Relaxed structures from a DFT study of Sr on La's site next to Y on La's site in La2O3 (P-3m1)

They can include metastable forms, forms that only their symmetry keeps from distorting, and reference structures, such as a clean host or a free molecule. Many lattices were held, and may come from another functional. Learned potentials proposed many of the starting structures, and made any amorphous part.

A supercell with the defect (46 La, 72 O, 1 Sr and 1 Y atoms, net moment 1 μB), relaxed in HSE06:
120
Lattice="0 13.6321 0 11.8057 -6.816 0 0 -6.816 -12.254" pbc="T T T"
O 9.793 -10.248 -12.205
O 4.072 -6.868 -12.198
O 9.842 -3.419 -12.22
O 11.687 -0.023 -12.161
O 1.969 3.4 -12.223
O 5.919 3.408 -12.213
O 6.058 -3.42 -12.115
La 4.017 -4.541 -10.775
La 11.707 -11.437 -10.729
La 9.872 -7.98 -10.749
La 5.906 -7.947 -10.723
La 7.903 -4.532 -10.711
La 5.925 -1.184 -10.739
La 2.045 -1.088 -10.743
La 9.847 -1.145 -10.715
La 0.013 2.281 -10.727
La 3.937 2.321 -10.726
La 7.83 2.284 -10.726
La 1.965 5.705 -10.745
O 1.969 -5.623 -10.168
O 0.091 -2.32 -10.203
O 7.894 -9.081 -10.065
O 9.88 -5.71 -10.072
O 1.994 1.133 -10.087
O 5.863 1.116 -10.102
O 0.011 4.547 -10.055
O 3.922 4.555 -10.067
O 5.947 -5.687 -10.049
O 3.949 -2.287 -10.049
O 7.899 -2.272 -10.018
O 9.786 1.13 -10.038
O 11.774 -11.372 -8.327
O 5.91 -7.962 -8.266
O 9.892 -7.989 -8.327
O 3.958 -4.56 -8.309
O 7.907 -4.553 -8.257
O 1.985 -1.12 -8.309
O 5.915 -1.15 -8.28
O 0.026 2.281 -8.279
O 3.924 2.294 -8.305
O 7.83 2.28 -8.278
O 1.962 5.728 -8.319
O 9.845 -1.124 -8.233
La 0.048 -2.281 -7.664
La 1.974 7.993 -7.676
La 5.924 -5.682 -7.633
La 9.878 -5.707 -7.636
La 3.948 -2.288 -7.635
La 7.875 -2.286 -7.618
La 1.982 1.134 -7.619
La 5.865 1.121 -7.644
La 9.805 1.156 -7.61
La 0.011 4.556 -7.63
La 3.921 4.562 -7.638
La 7.897 4.553 -7.644
O 1.952 -3.418 -6.194
O 0.003 -0.014 -6.152
O 7.913 -6.851 -6.134
O 5.903 -3.436 -6.12
O 9.857 -3.402 -6.087
O 3.965 0.034 -6.149
O 7.81 0.047 -6.062
O 5.831 3.407 -6.055
O 9.826 3.395 -6.129
O 2.014 3.474 -6.12
O 3.917 6.82 -6.105
O 0.009 6.85 -6.095
La 9.826 -7.963 -4.608
La 3.955 -4.545 -4.597
La 7.878 -4.54 -4.604
La 11.8 -4.53 -4.564
La 1.961 -1.112 -4.573
La 5.893 -1.097 -4.588
La 9.829 -1.13 -4.609
La 3.899 2.343 -4.586
La 7.824 2.263 -4.579
La 11.786 2.273 -4.61
La 1.966 5.729 -4.632
La 5.894 5.66 -4.605
O 9.841 -5.687 -3.953
O 3.941 -2.268 -3.971
O 7.862 -2.266 -3.958
O 1.984 1.161 -4.009
O 11.8 4.548 -3.969
O 0.004 4.575 -3.954
O 9.816 1.138 -3.946
O 5.806 1.183 -3.854
O 7.853 4.537 -3.946
O 3.915 4.588 -3.897
O 5.913 7.932 -3.948
O 1.969 7.993 -3.944
O 7.858 -4.547 -2.169
O 1.964 -1.203 -2.166
O 5.909 -1.124 -2.17
O 9.844 -1.146 -2.166
O 7.859 2.264 -2.155
O 11.79 2.282 -2.171
O 1.988 5.703 -2.194
O 9.825 5.671 -2.173
O 11.745 -4.481 -2.139
O 5.853 5.645 -2.15
O 3.955 9.085 -2.142
O 3.913 2.507 -1.907
La 0.005 4.579 -1.559
Y 3.889 4.725 -1.62
La 9.833 -5.684 -1.514
La 3.933 -2.255 -1.514
La 7.861 -2.272 -1.511
Sr 1.939 1.117 -1.493
La 9.83 1.14 -1.506
La 7.85 4.539 -1.5
La 11.798 4.55 -1.522
La 5.909 7.924 -1.51
La 1.954 7.972 -1.518
La 5.9 1.142 -1.447
O 2.364 3.484 -0.213
O 3.901 6.655 -0.079
O 7.87 -0.004 -0.021
O 0.026 6.837 -0.032
O 7.838 6.785 -0.008
